Calculated properties

At the r²SCAN+rVV10 level, Al adatom on a free-standing 1T-SnS2 monolayer with a nearest-neighbour S divacancy across the layer, one vacancy in the top and one in the bottom face (most stable binding configuration) (remark: the spin state depends on the k-mesh) shows a Hirshfeld-partitioned spin magnetization on Al of 0.01 μB and a total magnetic moment of 1 μB.